Relaxed structures from a DFT study of these cases:
- C on O's site with added H near the interface of amorphous HfO2 on amorphous InGaZnO4
- C on O's site near the interface of amorphous HfO2 on amorphous InGaZnO4

They can include metastable forms and reference structures, such as a clean host or a free molecule. Learned potentials proposed many of the starting structures, and made any amorphous part.

A periodic cell (CGa20HHf40In20O159Zn20, charge +3), relaxed in r2SCAN:
261
Lattice="11 0 0 0 11 0 0 0 26.3517" pbc="T T T"
O 7.822 1.039 0.029
O 6.019 8.427 0.124
In 1.891 9.333 0.087
O 4.505 5.647 0.422
O 5.173 0.103 0.491
In 9.44 2.266 0.758
Ga 1.005 4.412 0.755
O 3.419 8.146 0.913
Zn 5.262 2.052 0.968
O 10.533 5.695 0.954
O 0.311 8.103 1.094
Zn 6.98 7.503 1.542
O 7.673 9.793 1.556
O 7.194 5.422 1.701
In 9.779 9.815 1.672
In 1.962 1.163 1.79
In 4.839 9.546 1.83
O 0.823 10.412 1.777
Zn 7.263 0.625 2
O 1.934 5.533 2.033
O 0.994 3.037 2.13
Ga 9.028 5.511 2.103
O 8.839 7.456 2.08
O 3.74 2.187 2.211
In 3.858 6.454 2.225
O 6.697 2.469 2.313
Ga 0.656 6.846 2.388
O 9.327 0.927 2.48
O 9.303 3.723 2.643
Zn 6.173 4.227 2.891
O 5.47 7.767 2.888
O 3.229 10.479 2.867
Zn 2.881 3.71 3.027
O 5.853 10.893 3.339
O 4.489 4.781 3.492
O 1.694 7.968 3.459
Ga 1.552 9.873 3.477
Zn 4.262 0.978 3.701
O 10.443 6.085 3.657
Zn 8.085 2.615 3.791
In 0.118 4.029 3.843
O 10.258 9.494 3.927
O 1.261 0.76 4.08
In 9.03 7.732 4.161
In 10.194 0.709 4.419
O 1.97 4.142 4.723
O 7.673 6.211 4.687
Ga 6.896 10.519 4.746
O 3.729 6.782 4.873
In 5.822 7.423 4.947
O 6.765 3.424 5.011
O 8.169 0.878 5.109
O 7.507 8.862 5.106
O 10.199 2.787 5.217
Ga 2.375 7.833 5.19
O 3.755 1.845 5.356
O 1.899 9.552 5.448
In 3.726 4.8 5.614
Ga 7.258 4.927 5.945
Zn 10.92 9.182 5.936
In 2.088 0.706 6.086
Zn 5.437 2.263 6.055
O 6.013 0.198 6.241
O 5.614 5.652 6.376
O 1.109 6.84 6.41
O 10.8 10.993 6.373
C 10.93 7.282 6.524
O 4.951 8.481 6.609
Ga 7.725 1.083 6.972
Ga 10.625 2.924 6.988
H 8.463 9.774 6.974
O 8.383 4.87 7.413
Ga 4.941 10.131 7.351
O 1.053 1.861 7.638
O 3.341 4.439 7.641
O 6.495 2.322 7.672
Ga 9.843 5.99 7.698
O 8.436 10.379 7.739
O 3.219 10.756 7.663
O 9.185 2.026 7.798
O 0.018 4.524 7.761
Zn 5.434 7.034 7.802
In 10.492 0.294 8.433
Zn 1.69 4.923 8.468
O 7.162 7.25 8.697
O 0.655 9.451 8.752
O 5.848 10.434 8.913
In 7.833 3.439 8.961
Zn 2.091 2.146 9.221
Ga 2.427 9.973 9.186
Ga 4.33 4.458 9.294
O 4.475 6.373 9.312
In 7.48 9.153 9.339
O 10.257 6.672 9.404
Zn 5.52 1.323 9.465
O 3.989 2.623 9.589
O 3.66 8.846 9.947
O 6.142 4.445 10.031
Ga 10.903 8.369 10.087
O 2.372 5.337 10.226
O 2.162 0.396 10.271
O 10.115 0.831 10.345
O 7.202 1.895 10.264
In 6.324 6.564 10.598
Ga 3.136 7.096 10.606
O 9.241 9.072 10.552
O 8.973 3.957 10.658
Ga 9.621 5.68 10.854
O 1.389 2.697 10.962
O 1.396 7.895 11.081
O 6.411 8.739 11.12
Ga 4.833 9.765 11.174
O 5.043 0.576 11.294
In 8.367 0.643 11.396
Zn 0.666 0.572 11.578
In 3.422 1.794 11.627
O 8.176 6.466 11.639
Zn 6.816 3.338 11.723
Ga 1.7 4.328 11.752
O 4.533 6.697 11.903
O 10.982 5.151 11.951
O 3.509 3.849 12.214
In 9.84 3.228 12.543
O 0.206 9.887 12.534
In 8.601 8.44 12.582
O 4.13 9.311 12.808
O 7.918 2.143 12.897
Ga 4.473 5.183 12.922
Ga 1.043 8.292 12.98
O 8.06 10.474 13.023
O 10.748 1.505 13.161
O 6.215 4.53 13.16
O 2.58 0.935 13.306
O 1.996 6.642 13.45
O 10.376 7.44 13.364
Zn 5.497 8.222 13.521
O 1.138 3.858 13.623
Zn 7.747 5.811 13.799
O 7.212 7.639 13.868
O 9.351 4.603 14.037
Zn 10.251 10.683 13.965
Hf 0.208 5.697 14.17
Zn 3.241 10.27 14.181
Hf 1.409 2.05 14.498
Hf 7.392 0.946 14.641
O 4.26 5.487 14.741
O 1.811 8.814 14.738
O 5.628 2.231 15.06
Hf 2.977 7.099 15.274
O 4.687 8.197 15.336
Hf 5.674 4.208 15.418
O 8.936 10.858 15.397
O 0.628 0.28 15.504
O 8.39 2.342 15.732
O 7.327 5.209 15.748
O 6.059 10.803 15.716
O 2.852 2.58 15.839
O 1.635 5.623 15.844
O 0.05 2.765 15.924
O 10.184 5.995 15.945
O 3.305 10.719 16.055
Hf 9.183 4.239 16.24
Hf 4.504 1.231 16.519
Hf 9.966 1.133 16.584
Hf 1.282 9.708 16.717
Hf 5.846 9.01 16.774
O 7.518 8.008 16.932
O 2.392 7.829 17.135
O 10.797 8.236 17.144
O 5.349 4.248 17.335
Hf 1.758 3.336 17.483
Hf 0.595 6.391 17.469
O 10.879 4.311 17.668
O 10.473 10.584 17.829
O 5.087 7.379 17.907
O 5.846 1.453 18.024
O 8.305 4.588 18.01
Hf 6.761 6.088 18.128
Hf 9.033 8.731 18.141
O 9.324 1.977 18.309
O 3.459 2.246 18.253
O 2.237 10.234 18.341
O 5.088 9.905 18.5
O 7.953 10.382 18.548
O 2.112 5.119 18.566
O 1.017 1.96 18.66
Hf 3.543 8.468 18.972
Hf 5.208 3.191 19.131
O 8.115 7.158 19.201
Hf 9.826 3.78 19.336
O 10.591 6.095 19.342
Hf 9.671 0.42 19.64
Hf 6.313 0.242 19.719
Hf 2.542 0.822 19.656
O 5.85 5.25 19.695
O 1.674 7.74 19.68
O 9.979 8.867 19.988
O 6.833 2.498 20.154
O 4.548 1.25 20.374
Hf 1.389 5.744 20.384
O 0.511 0.143 20.605
O 8.669 4.79 20.611
O 4.289 7.578 20.649
O 2.987 9.893 20.578
O 0.446 4.009 20.743
O 9.697 2.187 20.774
O 4.137 3.818 20.764
O 8.103 0.167 20.902
Hf 9.261 6.736 20.921
Hf 0.812 9.098 21.019
O 2.267 1.959 21.378
O 5.976 9.928 21.413
Hf 4.671 5.679 21.534
Hf 7.473 3.579 21.712
O 0.182 7.026 21.768
Hf 0.382 2.231 21.866
O 7.862 7.847 21.853
O 2.565 5.934 21.996
Hf 4.179 9.207 22.158
Hf 4.109 2.304 22.286
O 6.5 5.269 22.287
Hf 7.885 9.797 22.376
O 2.098 8.69 22.604
O 10.043 9.572 22.558
O 4.001 0.139 22.881
O 6.134 2.389 22.855
O 8.975 5.744 22.922
O 4.166 4.276 23.165
O 5.013 7.547 23.212
O 8.643 2.998 23.259
Hf 1.547 6.966 23.445
O 0.633 0.831 23.46
O 0.361 3.41 23.529
Hf 7.275 6.764 23.59
O 8.505 0.179 23.976
O 7.325 8.777 24.146
O 3.269 2.146 24.273
Hf 9.701 4.47 24.35
Hf 10.393 10.456 24.326
O 6.095 0.262 24.546
Hf 7.29 1.978 24.529
O 0.102 6.064 24.628
O 5.903 5.853 24.846
O 2.941 6.293 24.752
Hf 4.101 0.267 24.882
O 0.593 8.669 24.858
O 3.657 9.293 24.911
Hf 1.183 2.118 25
Hf 4.028 4.317 25.12
Hf 4.541 7.398 25.35
O 8.51 6.353 25.351
O 5.605 3.048 25.684
O 8.28 3.578 25.669
Hf 7.249 10.032 25.786
O 10.732 0.898 25.898
Hf 10.181 7.343 25.885
O 9.316 9.326 25.901
O 10.812 3.45 25.994
O 2.327 3.673 26.042
O 2.349 0.508 26.114
Zn 6.836 4.831 26.221

A periodic cell (CGa20HHf40In20O159Zn20, charge +1), relaxed in r2SCAN:
261
Lattice="11 0 0 0 11 0 0 0 26.3517" pbc="T T T"
O 7.83 1.034 0.044
O 6.026 8.396 0.162
In 1.76 9.357 0.184
O 4.498 5.636 0.372
O 5.152 0.099 0.459
Ga 0.938 4.394 0.705
O 3.406 8.219 0.713
In 9.444 2.246 0.819
O 10.45 5.689 0.91
Zn 5.234 2.064 0.969
O 0.251 8.058 1.098
O 7.616 9.791 1.55
O 7.184 5.507 1.72
Zn 6.985 7.614 1.736
In 1.912 1.142 1.793
In 4.778 9.582 1.824
In 9.693 9.655 1.83
O 0.726 10.425 1.756
O 1.916 5.486 1.939
Zn 7.221 0.635 2.028
O 0.886 2.98 2.024
In 3.779 6.498 2.091
O 3.678 2.223 2.178
Ga 9.006 5.547 2.207
O 6.628 2.51 2.286
O 8.843 7.505 2.33
Ga 0.6 6.767 2.364
O 9.214 0.954 2.616
O 9.241 3.696 2.584
O 3.131 10.517 2.786
O 5.27 7.784 2.884
Zn 2.914 3.789 2.976
Zn 6.188 4.283 2.959
O 1.774 7.891 3.299
O 5.802 10.927 3.35
O 4.469 4.926 3.494
Ga 1.444 9.86 3.517
O 10.477 5.909 3.596
Zn 4.205 0.999 3.676
Zn 8.116 2.492 3.755
In 0.078 3.863 3.796
O 10.405 9.478 3.87
O 1.21 0.796 4.09
In 9.124 7.624 4.497
In 10.158 0.503 4.577
O 7.52 6.067 4.582
O 1.946 4.071 4.651
O 7.323 8.726 4.788
Ga 6.822 10.427 4.778
In 5.682 7.309 4.917
O 6.78 3.296 4.966
Ga 2.063 7.675 5.106
O 8.15 0.709 5.224
O 10.155 2.689 5.211
O 3.767 1.918 5.343
O 3.546 6.756 5.277
O 2.121 9.537 5.327
In 3.63 4.721 5.679
Ga 7.21 4.826 5.892
Zn 5.507 2.165 6.019
In 2.081 0.847 6.061
O 5.919 0.122 6.253
O 5.556 5.477 6.404
O 0.675 7.389 6.396
C 10.177 7.444 6.4
O 10.979 10.967 6.517
O 5.174 8.404 6.691
Zn 0.847 9.3 6.834
H 9.867 8.382 6.897
Ga 10.597 2.988 6.965
Ga 7.719 0.919 7.08
O 8.293 4.799 7.395
Ga 4.876 10.042 7.36
O 1.083 2.015 7.623
O 10.974 4.653 7.606
Ga 9.678 6.035 7.645
O 3.126 10.659 7.64
O 6.475 2.209 7.699
O 3.216 4.431 7.72
O 9.19 2.089 7.798
Zn 5.502 6.89 7.794
O 8.468 10.503 8.013
In 10.359 0.366 8.5
Zn 1.564 5.016 8.503
O 7.234 7.155 8.724
O 0.706 9.456 8.812
In 7.798 3.411 8.933
O 5.724 10.365 8.966
Zn 2.061 2.207 9.23
In 7.512 9.125 9.209
Ga 4.273 4.455 9.317
O 4.486 6.365 9.335
Ga 2.476 10.005 9.281
Zn 5.521 1.3 9.423
O 10.313 6.595 9.396
O 3.981 2.605 9.604
O 6.116 4.423 10.046
O 3.673 8.838 10.005
Ga 10.909 8.285 10.078
O 2.363 5.345 10.248
O 2.188 0.439 10.312
O 7.188 1.892 10.271
O 10.124 0.883 10.448
O 9.281 9.013 10.549
O 8.978 3.926 10.633
In 6.35 6.546 10.594
Ga 3.158 7.093 10.625
Ga 9.633 5.639 10.832
O 1.381 2.705 10.996
O 1.41 7.893 11.089
O 6.506 8.736 11.077
Ga 4.935 9.775 11.129
O 5.104 0.592 11.318
In 8.313 0.597 11.371
Zn 0.688 0.596 11.619
In 3.462 1.788 11.624
Zn 6.794 3.309 11.709
O 8.193 6.405 11.656
Ga 1.718 4.329 11.775
O 4.564 6.707 11.925
O 10.981 5.123 11.963
O 3.541 3.854 12.194
In 9.828 3.192 12.5
In 8.597 8.416 12.53
O 0.263 9.916 12.571
O 4.22 9.352 12.79
O 7.914 2.117 12.896
Ga 4.499 5.18 12.921
Ga 1.054 8.299 12.982
O 8.11 10.458 13.038
O 10.768 1.529 13.222
O 6.229 4.505 13.165
O 2.624 0.951 13.321
O 2.012 6.648 13.448
O 10.393 7.441 13.355
Zn 5.525 8.215 13.517
O 1.206 3.879 13.645
Zn 7.774 5.787 13.761
O 7.236 7.619 13.851
O 9.38 4.571 14.029
Zn 10.239 10.682 13.958
Hf 0.218 5.694 14.155
Zn 3.286 10.269 14.166
Hf 1.433 2.061 14.496
Hf 7.417 0.947 14.646
O 4.273 5.482 14.74
O 1.848 8.819 14.737
O 5.653 2.231 15.069
Hf 2.991 7.098 15.273
O 4.707 8.188 15.33
Hf 5.693 4.208 15.414
O 8.958 10.86 15.415
O 0.659 0.285 15.524
O 8.419 2.341 15.732
O 7.349 5.205 15.719
O 6.079 10.804 15.716
O 2.881 2.584 15.848
O 1.647 5.629 15.842
O 0.088 2.77 15.938
O 10.196 6.003 15.929
O 3.341 10.706 16.056
Hf 9.2 4.244 16.223
Hf 4.519 1.237 16.524
Hf 9.999 1.137 16.589
Hf 1.309 9.712 16.716
Hf 5.844 9.019 16.776
O 7.525 8.038 16.923
O 2.406 7.834 17.134
O 10.808 8.248 17.132
O 5.373 4.256 17.334
Hf 1.77 3.343 17.48
Hf 0.604 6.402 17.458
O 10.89 4.326 17.657
O 10.479 10.591 17.841
O 5.096 7.39 17.909
O 5.854 1.453 18.025
O 8.314 4.598 17.986
Hf 6.764 6.096 18.132
Hf 9.045 8.748 18.136
O 9.338 1.982 18.31
O 3.47 2.258 18.257
O 2.25 10.249 18.348
O 5.101 9.912 18.514
O 2.121 5.132 18.555
O 7.962 10.395 18.563
O 1.027 1.97 18.657
Hf 3.551 8.485 19
Hf 5.218 3.202 19.137
O 8.127 7.17 19.188
Hf 9.834 3.79 19.32
O 10.6 6.108 19.326
Hf 9.662 0.426 19.648
Hf 6.31 0.242 19.738
Hf 2.554 0.832 19.669
O 5.856 5.276 19.687
O 1.672 7.758 19.678
O 9.986 8.886 19.981
O 6.845 2.488 20.145
O 4.557 1.264 20.362
Hf 1.403 5.755 20.376
O 0.503 0.162 20.609
O 8.656 4.79 20.569
O 4.275 7.59 20.648
O 2.991 9.911 20.606
O 0.444 4.022 20.722
O 9.672 2.211 20.783
O 4.151 3.831 20.758
O 8.103 0.166 20.922
Hf 9.276 6.722 20.908
Hf 0.806 9.111 21.029
O 2.268 1.986 21.367
O 5.974 9.926 21.439
Hf 4.701 5.711 21.556
Hf 7.533 3.528 21.713
O 0.188 7.027 21.751
O 7.895 7.847 21.844
Hf 0.382 2.238 21.859
O 2.57 5.929 21.987
Hf 4.178 9.22 22.238
Hf 4.123 2.328 22.282
O 6.541 5.21 22.263
Hf 7.881 9.793 22.399
O 2.09 8.687 22.602
O 10.053 9.562 22.57
O 4.011 0.216 22.825
O 6.154 2.396 22.844
O 9.002 5.706 22.871
O 5.083 7.401 23.088
O 4.181 4.291 23.164
O 8.669 2.96 23.292
O 0.613 0.828 23.437
Hf 1.558 6.957 23.442
O 0.377 3.413 23.507
Hf 7.287 6.727 23.54
O 8.5 0.14 23.994
O 7.249 8.75 24.137
O 3.259 2.149 24.259
Hf 9.681 4.464 24.364
Hf 10.382 10.456 24.352
O 6.11 0.286 24.544
O 3.942 9.27 24.545
Hf 7.271 2.004 24.572
O 0.121 6.048 24.611
O 2.981 6.331 24.714
Hf 4.117 0.26 24.84
O 5.943 5.84 24.837
O 0.606 8.671 24.865
Hf 1.177 2.114 24.972
Hf 4.024 4.315 25.118
O 8.529 6.331 25.277
Hf 4.621 7.412 25.27
O 5.58 3.026 25.658
O 8.245 3.599 25.68
Hf 10.176 7.329 25.849
Hf 7.237 10.017 25.794
O 10.744 0.9 25.885
O 10.768 3.426 25.943
O 9.291 9.289 25.909
O 2.289 3.69 25.992
O 2.361 0.424 26.066
Zn 6.86 4.893 26.268

A periodic cell (CGa20HHf40In20O159Zn20, charge +1), relaxed in r2SCAN:
261
Lattice="11 0 0 0 11 0 0 0 26.3517" pbc="T T T"
O 7.838 1.026 0.042
O 6.086 8.384 0.11
In 1.823 9.336 0.16
O 4.524 5.67 0.409
O 5.186 0.074 0.456
Ga 0.996 4.404 0.712
O 3.466 8.216 0.748
In 9.454 2.233 0.808
O 10.507 5.671 0.904
Zn 5.283 2.017 0.984
O 0.334 8.034 1.068
O 7.654 9.765 1.532
O 7.297 5.53 1.674
Zn 7.118 7.66 1.678
In 1.977 1.094 1.824
In 4.83 9.575 1.831
In 9.749 9.658 1.802
O 0.797 10.393 1.752
Zn 7.301 0.603 2.047
O 1.994 5.489 1.968
O 1.044 3.014 2.098
O 3.741 2.152 2.208
In 3.85 6.526 2.184
O 6.688 2.45 2.349
Ga 9.093 5.552 2.251
O 8.956 7.518 2.334
Ga 0.693 6.785 2.369
O 9.299 0.883 2.533
O 9.28 3.667 2.617
Zn 6.276 4.275 2.724
O 5.457 7.792 2.824
Zn 2.893 3.743 2.929
O 3.186 10.459 2.869
O 4.558 4.737 3.342
O 1.829 7.933 3.296
O 5.871 10.877 3.364
Ga 1.448 9.829 3.54
O 10.566 5.877 3.557
Zn 4.256 0.936 3.72
In 0.152 3.871 3.822
Zn 8.091 2.578 3.858
O 10.421 9.503 3.855
O 1.239 0.775 4.093
In 10.168 0.546 4.507
O 7.742 6.08 4.526
In 9.342 7.613 4.554
O 2.028 4.154 4.802
O 3.783 6.75 4.776
Ga 6.92 10.456 4.789
In 5.902 7.428 4.859
O 7.528 8.78 4.94
O 6.772 3.388 5.118
Ga 2.312 7.709 5.096
O 8.162 0.826 5.184
O 10.158 2.71 5.189
O 3.759 1.816 5.362
In 4.067 4.731 5.415
O 1.93 9.471 5.445
Ga 7.362 4.944 5.906
O 1.039 6.688 5.989
In 2.05 0.692 6.097
Zn 5.447 2.183 6.084
O 5.993 0.144 6.256
O 5.739 5.752 6.315
C 10.697 7.298 6.311
O 10.883 0.001 6.474
O 4.955 8.493 6.53
Zn 0.155 9.136 6.615
Zn 1.656 4.928 6.715
Ga 10.551 2.881 6.971
Ga 7.699 0.965 7.084
Ga 4.88 10.107 7.337
O 3.401 4.589 7.422
O 8.293 5.102 7.536
O 1.033 1.932 7.631
O 0.023 4.515 7.585
Ga 9.984 6.05 7.607
O 6.43 2.24 7.734
Zn 5.111 7.019 7.692
O 3.172 10.748 7.665
O 9.102 2.135 7.821
O 8.462 10.518 7.969
H 7.574 6.602 8.203
In 10.356 0.352 8.514
O 7.01 7.287 8.62
O 0.626 9.499 8.766
O 5.722 10.395 8.939
In 7.722 3.492 8.952
Ga 2.388 10.044 9.214
Zn 1.904 2.308 9.262
Ga 4 4.571 9.281
O 4.416 6.461 9.309
In 7.501 9.245 9.264
Zn 5.428 1.385 9.408
O 10.164 6.664 9.385
O 3.843 2.706 9.548
O 6.034 4.497 10.023
Ga 10.863 8.32 10.024
O 3.562 8.873 9.994
O 2.081 0.466 10.275
O 7.098 1.959 10.291
O 10.057 0.922 10.443
O 2.491 5.312 10.351
O 9.231 9.054 10.54
In 6.231 6.552 10.623
Ga 3.061 7.105 10.636
O 8.91 3.954 10.664
Ga 9.587 5.664 10.83
O 6.403 8.715 11.002
O 1.292 2.723 11.057
O 1.318 7.88 11.082
Ga 4.841 9.787 11.09
O 4.984 0.608 11.224
In 8.259 0.688 11.39
Zn 0.62 0.589 11.618
In 3.361 1.801 11.59
O 8.129 6.472 11.594
Zn 6.774 3.386 11.711
Ga 1.696 4.364 11.775
O 4.501 6.724 11.949
O 10.946 5.168 11.951
O 3.465 3.773 12.373
In 9.843 3.224 12.506
In 8.575 8.453 12.531
O 0.173 9.903 12.555
O 4.202 9.386 12.781
O 7.888 2.17 12.914
Ga 4.435 5.173 12.917
Ga 0.994 8.299 12.971
O 7.98 10.483 13.003
O 10.716 1.522 13.234
O 6.193 4.556 13.168
O 2.547 0.928 13.298
O 1.964 6.657 13.439
O 10.332 7.458 13.377
Zn 5.49 8.233 13.503
O 1.09 3.888 13.652
Zn 7.738 5.82 13.779
O 7.207 7.648 13.839
O 9.327 4.601 14.03
Zn 10.237 10.684 13.983
Hf 0.171 5.715 14.162
Zn 3.243 10.281 14.155
Hf 1.403 2.073 14.484
Hf 7.382 0.958 14.631
O 4.241 5.501 14.746
O 1.813 8.831 14.72
O 5.626 2.241 15.063
Hf 2.963 7.112 15.257
O 4.682 8.202 15.32
Hf 5.657 4.221 15.408
O 8.922 10.855 15.391
O 0.632 0.285 15.517
O 8.392 2.341 15.736
O 7.312 5.221 15.749
O 6.053 10.813 15.718
O 2.85 2.582 15.843
O 1.618 5.648 15.83
O 0.061 2.756 15.948
O 10.165 6.004 15.949
O 3.312 10.715 16.051
Hf 9.174 4.241 16.228
Hf 4.505 1.237 16.52
Hf 9.963 1.13 16.577
Hf 1.301 9.72 16.716
Hf 5.833 9.016 16.764
O 7.518 8.041 16.918
O 2.399 7.84 17.126
O 10.803 8.247 17.133
O 5.342 4.242 17.33
Hf 1.754 3.33 17.484
Hf 0.598 6.4 17.459
O 10.884 4.323 17.654
O 10.476 10.59 17.831
O 5.093 7.386 17.902
O 5.847 1.45 18.023
O 8.306 4.581 17.998
Hf 6.763 6.089 18.117
Hf 9.04 8.741 18.133
O 9.334 1.977 18.31
O 3.46 2.244 18.255
O 2.242 10.246 18.352
O 5.099 9.908 18.505
O 2.118 5.12 18.551
O 7.966 10.395 18.56
O 1.019 1.979 18.691
Hf 3.554 8.478 18.997
Hf 5.214 3.193 19.135
O 8.135 7.155 19.176
Hf 9.845 3.779 19.322
O 10.607 6.094 19.331
Hf 9.674 0.423 19.642
Hf 6.315 0.239 19.732
Hf 2.559 0.824 19.673
O 5.855 5.265 19.678
O 1.679 7.746 19.676
O 9.99 8.876 19.977
O 6.846 2.481 20.142
O 4.561 1.26 20.363
Hf 1.412 5.744 20.378
O 0.512 0.152 20.614
O 8.67 4.779 20.578
O 4.286 7.581 20.647
O 3.006 9.902 20.602
O 0.45 4.018 20.741
O 9.686 2.202 20.782
O 4.156 3.825 20.768
O 8.114 0.168 20.916
Hf 9.288 6.71 20.902
Hf 0.812 9.1 21.028
O 2.279 1.976 21.375
O 5.991 9.915 21.429
Hf 4.709 5.702 21.555
Hf 7.538 3.517 21.708
O 0.199 7.017 21.752
O 7.903 7.833 21.831
Hf 0.393 2.223 21.863
O 2.585 5.918 21.988
Hf 4.193 9.209 22.233
Hf 4.131 2.321 22.29
O 6.552 5.205 22.256
Hf 7.907 9.783 22.383
O 2.108 8.676 22.593
O 10.076 9.553 22.56
O 4.035 0.197 22.826
O 6.164 2.387 22.846
O 9.012 5.698 22.89
O 5.106 7.407 23.099
O 4.2 4.281 23.186
O 8.681 2.949 23.283
O 0.639 0.817 23.444
Hf 1.581 6.949 23.445
O 0.392 3.393 23.525
Hf 7.294 6.728 23.529
O 8.527 0.129 23.992
O 7.305 8.743 24.117
O 3.269 2.122 24.254
Hf 9.724 4.437 24.35
Hf 10.409 10.441 24.348
O 6.134 0.262 24.53
Hf 7.282 1.99 24.568
O 0.137 6.033 24.602
O 3.921 9.26 24.579
O 2.994 6.328 24.726
Hf 4.143 0.252 24.84
O 5.943 5.813 24.829
O 0.636 8.653 24.855
Hf 1.214 2.092 24.989
Hf 4.088 4.32 25.147
O 8.535 6.329 25.298
Hf 4.63 7.406 25.303
O 5.597 2.974 25.665
O 8.29 3.578 25.673
Hf 7.272 10.006 25.775
O 10.77 0.876 25.884
Hf 10.214 7.311 25.857
O 9.331 9.273 25.908
O 10.819 3.402 25.984
O 2.34 3.684 26.004
O 2.397 0.423 26.081
Zn 7.03 5 26.197
